DFT results

At the r2SCAN level, La2Pt4AsP3 in P-4m2 shows an average interband dielectric loss factor ε″ over the 800–2500 nm band of 29.
At the r2SCAN level, Hf3Zr3NiSn2 in No. 189 shows an average interband dielectric loss factor ε″ over the 800–2500 nm band of 26.